First-principles data

Task: estimate the mBEEF result for CoNi3Mn4 (Im-3m) (remark: doubtful: it includes the strain energy of another functional's geometry).
Answer: formation energy referenced to the Pm-3m phases of NiMn and CoMn -40.50 meV/atom